DFT results

We ran rSCAN on MgRhPdZn [F-43m] and found that its energy of formation is -0.6 eV per atom.
When WRuCo2 [#119] is calculated with HSE12s, the density of states within about 0.2 eV of the Fermi level is 0.526 states/eV per atom, the spin polarisation near the Fermi level is -21.81 % and the largest spin moment on one atom is 2.502 μB.
We ran HSE06 on SrAuSn [#129] and found that its calculated band gap is 0.0 eV.
Measurements on Ag (Fm-3m) find an electron–phonon coupling constant of 0.1 (point-contact (transport-like) lambda, free-electron model, point-contact spectroscopy). We ran PBEsol on Ag [Fm-3m] and found that its electron-phonon coupling constant λ is 0.123 and its electrons' mean free path at 300 K is 52.96 nm.
When Ir2MnAl [#123] is calculated with PBEsol, the energy of formation is -0.5 eV per atom.
When scheelite-type ZrGeO4 is calculated with DD-r2SCANH+SOC, the calculated smallest direct gap is 6.844 eV.
When Ca2CuIn [P4/mmm] is calculated with LAK (remark: doubtful: it includes the strain energy of another functional's geometry), the energy of formation is -0.3 eV per atom.
We ran r2SCAN on Ba2ScBiO6 [R-3] (-2% biaxial strain in the (0001) plane) and found that its lowest optical phonon at the zone centre (negative if imaginary) is -46.61 cm⁻¹.
When MgRh5 [P-62m] (+2% biaxial strain in the (0001) plane) is calculated with r2SCAN (remark: without LO-TO splitting), the top optical phonon is 301 cm⁻¹.
We ran OFR2 on SrLaCu2Sb2 [#164] and found that its calculated band gap is 0.0 eV.
When MgY4Se7 [Cm] (+3% uniaxial strain along [010], other dimensions held) is calculated with MACE-MPA-0 (machine-learned potential), the energy relative to the unstrained cell is 7.765 meV/atom and the uniaxial stress, positive in tension is 3.158 GPa.
We ran PBEsol on NaCdIrH6 [F-43m] (remark: without LO-TO splitting) and found that its top optical phonon is 2083 cm⁻¹.
When Ta4NiCo [#97] is calculated with HSE06 (remark: without LO-TO splitting), the top optical phonon is 339 cm⁻¹.
When In5Al2P7 [#160] is calculated with PET-OMat-S (machine-learned potential), the energy of formation is -0.3 eV per atom.
We ran HSE06 on In3Al2As2NP2 [#8] and found that its energy of mixing from In3Al2N3P2 and In3Al2As3P2 in the Cm structure is 6.634 meV/atom.
When NaAg3ZrSe4 [P-43m] is calculated with r2SCAN+D3(BJ)-ATM (remark: doubtful: it includes the strain energy of another functional's geometry), the energy of formation is -0.8 eV per atom.